According to DFT (PBEsol), rhombohedral CsInCl$_{2}$ (R$\bar{3}$m) has an enthalpy of formation of -1.38 eV atom⁻¹.

According to N12, tetragonal YAuZnAl$_{2}$ (I4mm) has an enthalpy of formation of -0.54 eV atom⁻¹.

According to PET-OMAD-S (machine-learned potential), rhombohedral YScSb$_{2}$ (R$\bar{3}$m) has an enthalpy of formation of -1.10 eV atom⁻¹.

According to DFT-LDA, tetragonal YZr$_{2}$Ni (P4mm) has an enthalpy of formation of -0.18 eV atom⁻¹.

At the LAK level, orthorhombic LaNi$_{4}$Si (Cmmm) (remark: doubtful: it includes the strain energy of another functional's geometry) shows an enthalpy of formation of -0.40 eV atom⁻¹.

At the r2SCAN meta-GGA level, monoclinic BeZnSe$_{2}$ (Cm) shows an enthalpy of formation of -0.87 eV atom⁻¹.

According to SCAN, orthorhombic Na$_{2}$Pt$_{3}$Te$_{4}$ (Fmmm) (remark: doubtful: it includes the strain energy of another functional's geometry) has an enthalpy of formation of -0.57 eV atom⁻¹.

According to MACE-MPA-0 (machine-learned potential), trigonal WTiSi$_{2}$C$_{4}$ (P3m1) has an enthalpy of formation of -0.03 eV atom⁻¹.